V₈CN₂ (space group C2/m, #12); r²SCAN; real part of the dielectric constant at a wavelength of 633 nm 4.1; Im(ε) at 633 nm 26
Al₃NiCa₂ (space group R3̄m, #166); r²SCAN; real part of the dielectric constant at a wavelength of 633 nm -5.5; Im(ε) at 633 nm 17
SnZnCuZr (space group Pmmm, #47); r²SCAN; real part of the dielectric constant at a wavelength of 633 nm 8.0; Im(ε) at 633 nm 16
Y3Al2Si4 (space group C2/m); r²SCAN; real part of the dielectric constant at a wavelength of 633 nm -7.4; Im(ε) at 633 nm 23
CrFeB2 (space group Pmc21); r²SCAN; real part of the dielectric constant at a wavelength of 633 nm 2.9; Im(ε) at 633 nm 25
TiVMo4 (space group C2/m); r²SCAN; real part of the dielectric constant at a wavelength of 633 nm -0.55; Im(ε) at 633 nm 30
CaPtZnGa2 (space group Imm2); r²SCAN; real part of the dielectric constant at a wavelength of 633 nm -12; Im(ε) at 633 nm 21
Bi₂YLi₃ (space group P3̄m1, #164); r²SCAN; real part of the dielectric constant at a wavelength of 633 nm 11; Im(ε) at 633 nm 17
Pd₄LaSb₂ (space group P4₂/mnm, #136); r²SCAN; real part of the dielectric constant at a wavelength of 633 nm -2.3; Im(ε) at 633 nm 15
Zn₂Ag₅Ca₅ (space group C2/m, #12); r²SCAN; real part of the dielectric constant at a wavelength of 633 nm -12; Im(ε) at 633 nm 9.4
ZnNiHf₂ (space group P4/mmm, #123); r²SCAN; real part of the dielectric constant at a wavelength of 633 nm 2.7; Im(ε) at 633 nm 17
tetragonal GaNiMn₂; r²SCAN; real part of the dielectric constant at a wavelength of 633 nm 5.0; Im(ε) at 633 nm 23